(110)-oriented WNi2 surface (Immm), thickness t = 10.6 Å by HISS -> calculated energy gap 0.00 eV
Ag7AuAlGeSb (Cm) by r2SCAN+rVV10 (remark: doubtful: it includes the strain energy of another functional's geometry) -> enthalpy of mixing ΔH_mix from the Cm end members Ag7AuAl2Sb and Ag7AuGe2Sb 1.738 meV per atom